Crystal, Method, Remark, Result
one Ru atom filling a monovacancy 3.0 Å beneath the Mo(100) surface, r2SCAN+rVV10 on rescaled rev-vdW-DF2 geometries, the same calculation in rev-vdW-DF2 missed its lab check on pure metals, "substitution energy (Ru taken from solid Ru, Mo returned to solid Mo) 0.60 eV; segregation energy (from the like site 4.6 Å deep, negative if this site is favored) 0.20 eV"
Ga in place of one Mo atom 0.1 Å below the Mo/Si-terminated tetragonal MoSi2(110) surface, BEEF-vdW on rescaled rev-vdW-DF2 geometries, the same calculation in rev-vdW-DF2 missed its lab check on pure metals, "substitution energy (Ga taken from gaseous GaH3 minus 3/2 H2, Mo returned to solid Mo) -0.18 eV; segregation energy (from the like site 4.6 Å deep, negative if this site is favored) -3.07 eV"